Computed values

Task: estimate the WC result for SrFe₂ZrO₆(110) surface (space group No. 31) (8.8 Å film) (remark: not the ground state).
Answer: density of states N(E) averaged over approximately E_F ± 0.2 eV 0.348 states/eV per atom, near-E_F spin polarization -88.18 % and largest on-site spin moment 3.818 μ_B

Q: What does r²SCAN give for Cu₂PSe₄(101) surface (space group No. 121) (9.7 Å film)?
A: The density of states N(E) averaged over approximately E_F ± 0.2 eV is 0.793 states/eV per atom.